First-principles data

With DFT-r2SCAN, we obtain for Mo<sub>Ni</sub> in Al<sub>3</sub>Ni<sub>2</sub> (space group P-3m1, no. 164) a Bader charge on Mo of -3.10 e, a Mo site moment, m(Mo) of 0 μ_B, a defect relaxation volume of 11.8 Å3, a closest Mo-Al contact of 2.50 Å and a closest Mo-Ni contact of 2.71 Å.
Calculations on a surface Mo atom (bonded to 10 Mo, and to 2 C and Mg of the adsorbate; 0.1 Å above the adsorbate-free surface's top heavy atom; one of 2 alike) beside intact adsorbed MgCp2 on bare Mo(110) (coverage 0.89 per nm²) with r2SCAN on r2SCAN+rVV10 geometries (remark: partly dissociated, with a bond stretched by over 18%) yield a Bader atomic charge q(Mo) in the electronic ground state of 0.13 e, a Bader charge on core-ionised Mo, counting the hole's positive charge of -0.33 e and a full span of initial-state Mo 3d5/2 XPS shifts within the set of like atoms (highest − lowest) of 0.32 eV.